When the reaction [C5H7O2]* + MoOCl4 → Cl* + [C5H7O2]MoOCl3* at a full inhibitor layer of acetylacetone (enol) (bound by Hacac + OH* → C5H7O2* + H2O; 3.6 per nm²) on amorphous Al2O3 with 7.2 OH/nm² (1.11 nm² periodic slab model) is calculated with optB88-vdW//r2SCAN+rVV10 (remark: not checked against measurements; a product has no bond to the surface, and might desorb; one patch of a glass that a learned potential made; the slab has a lower form), the reaction energy from the separated reactants to the adsorbed products is -1.29 eV. We ran r2SCAN+rVV10 on the reaction HfCl4 → HfCl3* + Cl* at a full inhibitor layer of diethyl disulfide (bound by Et2S2 → 2 C2H5S*; 2.5 per nm²) on bare Ru(0001) (1.57 nm² cell) (remark: not checked against measurements; the inhibitors move aside, over an unknown barrier) and found that its reaction energy from the separated reactants to the adsorbed products is -1.07 eV. When the reaction [C4H9O3P]H* + MoCl5 → [C4H9O3P]MoCl4* + HCl at a full inhibitor layer of butylphosphonic acid (bound by BuPO3H2 → PC4H10O3* + H*; 3.8 per nm²) on bare C54-TiSi2(001) (1.57 nm² cell) is calculated with r2SCAN+rVV10 (remark: not checked against measurements; the separated products may be too high; the slab has a lower form), the reaction energy from the separated reactants to the separated products is -0.20 eV. When the reaction HfCp(OMe)3 → C8H13HfO3* + H* (by C-H scission; HfCp(OMe)3 = (cyclopentadienyl)trimethoxohafnium) at a full inhibitor layer of (dimethylamino)trimethylsilane (bound by SiMe3(NMe2) → SiC5H14N* + ½ H2; 2.0 per nm²), less one molecule per cell, on bare W(110) surface (1.48 nm² periodic slab model) is calculated with rev-vdW-DF2//r2SCAN+rVV10 (remark: not checked against measurements; other bonds change too), the reaction energy from the separated reactants to the adsorbed products is -4.11 eV.